DFT results

DFT-PBEsol gives Ti2N2O (space group Cmc21) (remark: doubtful) a hole conductivity effective mass (directional harmonic mean) of 1.791 m₀.
DFT-PBEsol gives Cu2InAlO4 (space group P-3m1) (remark: doubtful) a hole conductivity effective mass (directional harmonic mean) of 3.166 m₀.
DFT-PBE gives YScTi2O7 (space group C2) (+2% uniaxial strain along [100]) a hole conductivity effective mass (directional harmonic mean) of 1.824 m₀.
DFT-PBE gives BaSrTi2O6 (space group P4/mmm) (+0.5% uniaxial strain along [001]) (remark: doubtful) a hole conductivity effective mass (directional harmonic mean) of 1.225 m₀.